{"formula": "Cd2FeSbO6", "sg": "P21/c", "xc": "r²SCAN", "bulk modulus [GPa]": 188}
{"formula": "ScCoSn", "sg": "Pnma", "xc": "r²SCAN", "bulk modulus [GPa]": 88}
{"formula": "KTi4Se8", "sg": "R-3m", "xc": "r2SCAN+rVV10", "bulk modulus [GPa]": 24}
{"formula": "NbFe6Ge6", "sg": "P6/mmm", "xc": "r²SCAN", "bulk modulus [GPa]": 148}
{"formula": "ScCoRu", "sg": "Imma", "xc": "r²SCAN", "bulk modulus [GPa]": 158}
{"formula": "LiSm2GaO", "sg": "P4/mmm", "xc": "r2SCAN+rVV10", "bulk modulus [GPa]": 83}
{"formula": "Mg4Te3S", "sg": "R3m", "xc": "r2SCAN+rVV10", "bulk modulus [GPa]": 42}
{"formula": "pentavanadium octasulfide (V5S8)", "sg": "C2/m", "xc": "r2SCAN+rVV10", "bulk modulus [GPa]": 75}
{"formula": "VW2B4", "sg": "Immm", "xc": "r²SCAN", "bulk modulus [GPa]": 327}
{"formula": "K2SrAu4", "sg": "R-3m", "xc": "r2SCAN+rVV10", "bulk modulus [GPa]": 15}
{"formula": "Cu2MgSnTe4", "sg": "I-42m", "xc": "r²SCAN", "bulk modulus [GPa]": 47}
{"formula": "K2CuAs", "sg": "Cmcm", "xc": "r2SCAN+rVV10", "bulk modulus [GPa]": 25}
{"formula": "PbCu2SiS4", "sg": "P3221", "xc": "r²SCAN", "bulk modulus [GPa]": 60}
{"formula": "Zr8C4N3", "sg": "C2/m", "xc": "r2SCAN+rVV10", "bulk modulus [GPa]": 225}
{"formula": "La3SnS6", "sg": "Cm", "xc": "r2SCAN+rVV10", "bulk modulus [GPa]": 60}
{"formula": "Y2InN", "sg": "P63/mmc", "xc": "r²SCAN", "bulk modulus [GPa]": 90}
{"formula": "LiMg2GaSe4", "sg": "Pmn21", "xc": "r2SCAN+rVV10", "bulk modulus [GPa]": 45}
{"formula": "Lu3ZrO", "sg": "Pm-3m", "xc": "r2SCAN+rVV10", "bulk modulus [GPa]": 80}
{"formula": "ZnIn2SnO6", "sg": "R3", "xc": "r2SCAN+rVV10", "bulk modulus [GPa]": 172}
{"formula": "Sc2TiO5", "sg": "Amm2", "xc": "r²SCAN", "bulk modulus [GPa]": 171}
{"formula": "Ra2Ta5O9", "sg": "P4/mmm", "xc": "r²SCAN", "bulk modulus [GPa]": 200}
{"formula": "Mg4CdTe5", "sg": "R3m", "xc": "r²SCAN", "bulk modulus [GPa]": 38}
{"formula": "BaAl2Ti2O8", "sg": "P-3", "xc": "r²SCAN", "bulk modulus [GPa]": 77}
{"formula": "Bi24O33(PO4)2", "sg": "P222", "xc": "r²SCAN", "bulk modulus [GPa]": 57}
{"formula": "LaIrIn2", "sg": "Cmcm", "xc": "GGA-PBEsol", "bulk modulus [GPa]": 95}
{"formula": "SrCaAl4", "sg": "F-43m", "xc": "r²SCAN", "bulk modulus [GPa]": 56}
{"formula": "ZrTi5C6", "sg": "C2/m", "xc": "r²SCAN", "bulk modulus [GPa]": 254}
{"formula": "BaLaCuS3", "sg": "Pnma", "xc": "r²SCAN", "bulk modulus [GPa]": 65}
{"formula": "CaGaGe", "sg": "P63/mmc", "xc": "r²SCAN", "bulk modulus [GPa]": 54}
{"formula": "LiFe6Ge4", "sg": "R-3m", "xc": "r²SCAN", "bulk modulus [GPa]": 125}
{"formula": "hexagonal Pd2Ge", "sg": "P-62m", "xc": "r2SCAN+rVV10", "bulk modulus [GPa]": 176}
{"formula": "Ba3Ag3Au2", "sg": "P-62m", "xc": "r²SCAN", "bulk modulus [GPa]": 30}